DFT results

[rev-vdW-DF2] AgZr₄ (101) surface (space group I4/mmm, No. 139), 9.4 Å film: work function = 3.68 eV
[hybrid DFT (HSE06)] Au2AgAl (space group P4/mmm), (110) surface, 6.6 Å film (remark: doubtful: it includes the strain energy of another functional's geometry): surface energy = 0.89 J/m2
[DFT (LDA)] InNi₂Pu₂ (space group P4/mbm, No. 127) (remark: not the ground state): net magnetic moment = 2.01 μB/atom
[hybrid DFT (HSE06)] GaNi₃Pt₄ (100) surface (space group I4/mmm, No. 139), 3.8 Å film (remark: doubtful: the cells may be in different spin or electronic states, so their differences needn't come from the stated change): net magnetic moment = 0.51 μB/atom